Computed values

TiMg4K2F14 (space group C2/m, no. 12) | HSE06 | calculated band gap Eg: 6.46 eV
RuC53 (space group F-43m, no. 216) | HSE06 | calculated band gap Eg: 3.79 eV
Pd2Ca2Ge3 (space group Cmcm, no. 63) | r2SCAN | calculated band gap Eg: 0.00 eV
Gd2Mo3O12 (space group P-421m) | HSE06 | calculated band gap Eg: 5.09 eV
Ca2NF (space group I41/amd) | DD-r2SCANH | calculated band gap Eg: 3.69 eV
Zr24CaNa9N36 (space group P-1, no. 2) | r2SCAN | calculated band gap Eg: 0.00 eV
Ca2O3 (space group P2/c, no. 13) | HSE06 | calculated band gap Eg: 5.33 eV
InBi8Ag7Cs16Br48 (space group I4, no. 79) | HSEsol | calculated band gap Eg: 1.04 eV
Rh7W (space group Fm-3m, no. 225) | r2SCAN | calculated band gap Eg: 0.00 eV
ordered SnSe1.5S0.5 (space group Pmmn, no. 59) | HSE06 | calculated band gap Eg: 1.14 eV
VCr2AlO6 (space group R3, no. 146) | r2SCAN | calculated band gap Eg: 0.74 eV
Sn6HgPbCa20As6Se18 (space group P-3m1, no. 164) | HSE06 | calculated band gap Eg: 0.00 eV
LiVO3·H2O (space group P1, no. 1) | HSE06 | calculated band gap Eg: 4.12 eV
Sn4TeSe3 (space group Cmc21) | r2SCAN+rVV10 | calculated band gap Eg: 0.78 eV
ordered Hf0.25Ti0.75O2 (space group P21, no. 4) | r2SCAN | calculated band gap Eg: 2.91 eV
MgCdS2 (space group P41212) | HSE06 | calculated band gap Eg: 3.37 eV
Mg6O7 (space group P4/mmm, no. 123) | r2SCAN | calculated band gap Eg: 2.64 eV
SnSi2O5 (space group P21/c, no. 14) | HSE06 | calculated band gap Eg: 4.44 eV
Nb10S18F3 (space group P3m1, no. 156) | r2SCAN+rVV10 | calculated band gap Eg: 0.00 eV
CuMg2InS4 (space group I-42m) | HSE06 | calculated band gap Eg: 2.41 eV
Ti3Te2 (space group I4/mmm, no. 139) | r2SCAN+rVV10 | calculated band gap Eg: 0.00 eV
PrTlS2 (space group R-3m, no. 166) | HSE06 (remark: 4f levels left out) | calculated band gap Eg: 2.15 eV
In2(CN2)3 (space group Im-3) | HSE06 | calculated band gap Eg: 3.81 eV
KBaBiB2O6 (space group C2/m, no. 12) | HSE06 | calculated band gap Eg: 4.27 eV